DFT results

We ran PBE on a 2D form of SnSSe (remark: doubtful) and found that its electron affinity χ is 5.43 eV.
When a 2D form of germanium selenide is calculated with PBE, the electron affinity χ is 3.39 eV.
We ran r²SCAN on a 2D form of Sn2ZrHfS8 and found that its electron affinity χ is 6.24 eV.
When a 2D form of In2Bi2SeTe5 is calculated with PBE (remark: doubtful), the electron affinity χ is 4.53 eV.
When a 2D form of lead(II) oxide is calculated with PBE, the electron affinity χ is 2.02 eV.
When a sheet of NbReS4 (+1.2% biaxial strain in its plane) is calculated with HSE06@PBE, the electron affinity χ is 4.26 eV.
When a 2D form of GeSc2SeTe3 is calculated with HSEsol (remark: doubtful), the electron affinity χ is 4.56 eV.
We ran PBE+D3(BJ) on a 2D form of Ga6Te3Se2S (remark: doubtful) and found that its electron affinity χ is 4.02 eV.
We ran SCAN on a sheet of BiSbSe3 and found that its electron affinity χ is 4.95 eV.
When a 2D form of CrAgP2Se6 is calculated with PBEsol, the electron affinity χ is 4.46 eV.
We ran PBEsol on a 2D form of TiPbCl3I3 (-0.8% in-plane biaxial strain) and found that its electron affinity χ is 5.06 eV.
When a 2D form of BiSbTe3 (+1.6% in-plane biaxial strain) is calculated with PBE0@PBE (remark: doubtful), the electron affinity χ is 4.10 eV.
We ran PW91 on a 2D form of Ga2SeS (remark: doubtful) and found that its electron affinity χ is 4.25 eV.
When a sheet of BiSbSeTe2 is calculated with rSCAN (remark: doubtful), the electron affinity χ is 4.49 eV.
We ran RPBE on a sheet of AsSbSTe2 (+1.6% biaxial strain in its plane) (remark: doubtful) and found that its electron affinity χ is 4.89 eV.
We ran PBE on a sheet of GeBiSbTe4 (remark: doubtful) and found that its electron affinity χ is 4.87 eV.